formula & system & theory & remark & O K-edge XAS peak cross-section (1st of 3 peaks) [Mb] & O K-edge XAS peak cross-section (peak 2 of 3) [Mb] & σ$_{peak}$ (O K-edge XAS, peak 3 of 3) [Mb] \\
\hline
low-density amorphous structure of InGaZnO$_4$ at 5.24 grams per cubic centimetre & O atom (neighbours Ga at 1.94 Å (which has 5 O), Zn at 1.97 Å (4 O), Zn at 2.09 Å (4 O), In at 2.16 Å (5 O)), defect-free, quenched sample 1, 1 eV broadening, energy scale calibrated to ZnO's measured peak & LAK with a full core hole on r2SCAN geometries & not checked against measurements; a learned potential made the glass & 1.11 & 0.68 & 0.85 \\